crystal & system & functional & remark & result \\
\hline
clean ruthenium (0001) surface & reaction Hf(NMe2)4 → Hf(NMe2)3* + NMe2* (Hf(NMe2)4 = tetrakis(dimethylamido)hafnium) at a full inhibitor layer of butylphosphonic acid (bound by BuPO3H2 → PC4H10O3* + ½ H2; 5.7 per nm²), 1.57 nm² supercell & r2SCAN+rVV10 & not checked against measurements; a structure isn't fully relaxed; a surface atom is drawn up, over an unknown barrier; from a constrained structure, not a true saddle; the reference layer relaxed to a lower form & apparent barrier (transition state vs. separated reactants) 5.99 eV; E$_{a}$ from the adsorbed state 6.66 eV; increase in TS energy caused by the inhibitor, relative to the uninhibited surface, each at its best site 9.19 eV \\
amorphous SiO$_{2}$ surface with an OH density of 4.1 nm⁻² & reaction O-H* + RuCp2 → O-Ru(C5H5)* + CpH (RuCp2 = bis(cyclopentadienyl)ruthenium) at a full inhibitor layer of butylphosphonic acid (bound by BuPO3H2 + OH* → PC4H10O3* + H2O; 3.4 per nm²), 1.45 nm² supercell & r2SCAN+rVV10 & not checked against measurements; a structure isn't fully relaxed; from a constrained structure, not a true saddle; one patch of a glass that a learned potential made; the slab has a lower form & apparent barrier (transition state vs. separated reactants) 6.10 eV; E$_{a}$ from the adsorbed state 6.91 eV; increase in TS energy caused by the inhibitor, relative to the uninhibited surface, each at its best site 5.52 eV \\
bare (100) face of TiN & reaction [C5H7O2]* + Mo(NtBu)2(NMe2)2 → NMe2* + [C5H7O2]Mo(NtBu)2(NMe2)* (Mo(NtBu)2(NMe2)2 = bis(tert-butylimido)bis(dimethylamido)molybdenum) at a full inhibitor layer of acetylacetone (enol) (bound by Hacac → C5H7O2* + ½ H2; 3.4 per nm²), 1.78 nm² supercell & r2SCAN+rVV10 & not checked against measurements; from a constrained structure, not a true saddle & apparent barrier (transition state vs. separated reactants) 4.23 eV \\
amorphous Al2O3 with 7.2 OH per nm² & reaction MoOF4 → MoOF3* + F* at a full inhibitor layer of bis(dimethylamino)dimethylsilane (bound by SiMe2(NMe2)2 + H* → SiC4H12N* + C2H7N; 1.8 per nm²), 1.11 nm² cell & HSE06-D3(BJ)//r2SCAN+rVV10 & not checked against measurements; one patch of a glass that a learned potential made; the slab has a lower form; the top may be a constrained point on the way into the layer & apparent barrier (transition state vs. separated reactants) -0.33 eV; increase in TS energy caused by the inhibitor, relative to the uninhibited surface, each at its best site 0.29 eV \\
clean tungsten (110) surface & reaction Mo(CO)6 → Mo(CO)5* + CO* at a full inhibitor layer of butylamine (bound by BuNH2 → C4H10N* + ½ H2; 6.1 per nm²), less one molecule per cell,, 1.48 nm² supercell & optB88-vdW//r2SCAN+rVV10 & not checked against measurements; the inhibitors move aside, over an unknown barrier; the top may be a constrained point on the way into the layer & apparent barrier (transition state vs. separated reactants) 2.59 eV; increase in TS energy caused by the inhibitor, relative to the uninhibited surface, each at its best site 7.09 eV \\
phosphosilicate glass (PSG) with P:Si = 1:8 (Si$_{32}$P$_{4}$O$_{74}$ model) & reaction Si-O + H2 → Si-H + H-O of one molecule with one Si-O bond, typical-bond average, N = 3 & r2SCAN+rVV10 & barely checked against measurements; the glass is a bond-switching model; probably about 0.2 eV too low, to judge by coupled cluster on molecules & transition-state energy relative to the gas-phase molecule and pristine glass 2.70 eV; barrier to reaction from the molecule's energetically most favourable state beside the bond 2.70 eV \\
amorphous HfO2 with 6.7 OH per nm² & reaction [C2H3O2]* + Hf(OtBu)4 → OtBu* + [C2H3O2]Hf(OtBu)3* (Hf(OtBu)4 = tetrakis(tert-butoxo)hafnium) at a full inhibitor layer of acetic acid (bound by AcOH + OH* → C2H3O2* + H2O; 6.7 per nm²), 1.19 nm² cell & ωB97M-V//r2SCAN+rVV10 & not checked against measurements; from a constrained structure, not a true saddle; one patch of a glass that a learned potential made; other bonds change too & apparent barrier (transition state vs. separated reactants) 0.62 eV \\
Si(100)-(2×1) with one Si–OH and one Si–H per dimer and all Si–OH sites along the same edge of the row & reaction Si-H* + Ru(EtCp)2 → Si-Ru(EtCp)* + EtCpH (Ru(EtCp)2 = bis(ethylcyclopentadienyl)ruthenium) at a full inhibitor layer of (dimethylamino)trimethylsilane (bound by SiMe3(NMe2) + H* → SiC3H9* + C2H7N; 3.4 per nm²), less one molecule per cell,, 1.18 nm² supercell & rev-vdW-DF2//r2SCAN+rVV10 & not checked against measurements & apparent barrier (transition state vs. separated reactants) 2.58 eV; E$_{a}$ from the adsorbed state 3.46 eV; reaction energy with the products still adsorbed, referenced to the separated reactants 1.58 eV; energy of the separated products relative to the separated reactants 1.39 eV \\
clean copper (111) surface & reaction HfCp(NMe2)3 → Hf(C5H5)(NMe2)2* + NMe2* (HfCp(NMe2)3 = (cyclopentadienyl)tris(dimethylamido)hafnium) at a full inhibitor layer of iodoethane (bound by EtI → C2H5* + I*; 2.7 per nm²), 1.48 nm² supercell & r2SCAN+rVV10 & not checked against measurements; a structure isn't fully relaxed; from a constrained structure, not a true saddle; the inhibitors move aside, over an unknown barrier & apparent barrier (transition state vs. separated reactants) 1.10 eV; E$_{a}$ from the adsorbed state 1.92 eV; increase in TS energy caused by the inhibitor, relative to the uninhibited surface, each at its best site 1.87 eV \\
amorphous Si$_{3}$N$_{4}$ film surface with NH$_{2}$ and NH site densities of 4.3 and 4.3 nm⁻², respectively & reaction [C5H7O2]* + Ru(EtCp)(NC4H4) → EtCp* + [C5H7O2]Ru(NC4H4) (Ru(EtCp)(NC4H4) = (ethylcyclopentadienyl)(pyrrolyl)ruthenium) at a full inhibitor layer of acetylacetone (enol) (bound by Hacac + NH2* → C5H7O2* + NH3; 3.4 per nm²), 1.16 nm² supercell & rev-vdW-DF2//r2SCAN+rVV10 & not checked against measurements; from a constrained structure, not a true saddle; its edge-sharing tetrahedra may be unusually reactive; one patch of a glass that a learned potential made; the slab has a lower form & apparent barrier (transition state vs. separated reactants) 6.63 eV; E$_{a}$ from the adsorbed state 7.27 eV \\
clean molybdenum (110) surface & reaction Mo(NtBu)2(NMe2)2 → Mo(NtBu)2(NMe2)* + NMe2* (Mo(NtBu)2(NMe2)2 = bis(tert-butylimido)bis(dimethylamido)molybdenum) at a full inhibitor layer of acetylacetone (enol) (bound by Hacac → C5H7O2* + ½ H2; 3.3 per nm²), 1.54 nm² supercell & rev-vdW-DF2//r2SCAN+rVV10 & not checked against measurements; from a constrained structure, not a true saddle & apparent barrier (transition state vs. separated reactants) 5.02 eV; E$_{a}$ from the adsorbed state 5.67 eV; increase in TS energy caused by the inhibitor, relative to the uninhibited surface, each at its best site 9.04 eV \\
amorphous WO$_{3}$, OH coverage 4.1 nm⁻² (native WOx model) & reaction MoCl5 → MoCl4* + Cl* at a full inhibitor layer of butanethiol (bound by BuSH + OH* → C4H9S* + H2O; 4.1 per nm²), less one molecule per cell,, 1.46 nm² supercell & r2SCAN+rVV10 & not checked against measurements; from a constrained structure, not a true saddle; one patch of a glass that a learned potential made & apparent barrier (transition state vs. separated reactants) 0.15 eV; E$_{a}$ from the adsorbed state 1.49 eV; increase in TS energy caused by the inhibitor, relative to the uninhibited surface, each at its best site 0.88 eV \\
hydrogenated amorphous silicon carbide (SiC:H) with 42% H (modelled as Si40C44H60) & reaction Si-C + NH3 → Si-NH2 + H-C of one molecule with one Si-C bond, at one 1.9 Å bond picked as typical, with the attacked Si bonded to 4 C, and the leaving C to 2 H and 2 Si at angles of 106°, 108° and 109° to the bond & r2SCAN+rVV10 & barely checked against measurements; the glass is a bond-switching model; probably about 0.2 eV too low, to judge by coupled cluster on molecules & transition-state energy relative to the gas-phase molecule and pristine glass 3.62 eV; barrier to reaction from the molecule's energetically most favourable state beside the bond 3.66 eV \\
amorphous TiO$_{2}$ surface with an OH density of 4.1 nm⁻² & reaction O-H* + Hf(NMe2)4 → O-Hf(NMe2)3* + HNMe2 (Hf(NMe2)4 = tetrakis(dimethylamido)hafnium) at a full inhibitor layer of acetic acid (bound by AcOH + OH* → C2H3O2* + H2O; 4.1 per nm²), less one molecule per cell,, 1.46 nm² supercell & rev-vdW-DF2//r2SCAN+rVV10 & not checked against measurements; from a constrained structure, not a true saddle; one patch of a glass that a learned potential made & apparent barrier (transition state vs. separated reactants) -1.08 eV; increase in TS energy caused by the inhibitor, relative to the uninhibited surface, each at its best site 0.69 eV \\
hydroxylated monoclinic ZrO2(-111), with 4.5 bridging OH per nm² & reaction O-H* + Ru(tmm)(CO)3 → O-Ru(CO)3(tmm·H)* (Ru(tmm)(CO)3 = tricarbonyl(trimethylenemethane)ruthenium) at a full inhibitor layer of trimethoxy(propyl)silane (bound by Si(nPr)(OMe)3 + H* → SiC5H13O2* + CH4O; 2.3 per nm²), less one molecule per cell,, 1.33 nm² cell & r2SCAN+rVV10 & not checked against measurements; from a constrained structure, not a true saddle; the true top may be higher & apparent barrier (transition state vs. separated reactants) 0.10 eV; E$_{a}$ from the adsorbed state 1.21 eV; increase in TS energy caused by the inhibitor, relative to the uninhibited surface, each at its best site -0.12 eV \\
amorphous SiOCN with 11% H (modelled as Si40O40N18C10H14) & reaction Si-C + NH3 → Si-NH2 + H-C of one molecule with one Si-C bond, at one 1.84 Å bond picked as typical, with the attacked Si bonded to 1 O and 3 C, and the leaving C to 2 H and 2 Si at angles of 105°, 109° and 114° to the bond & r2SCAN+rVV10 & barely checked against measurements; the glass is a bond-switching model; probably about 0.2 eV too low, to judge by coupled cluster on molecules & transition-state energy relative to the gas-phase molecule and pristine glass 2.51 eV \\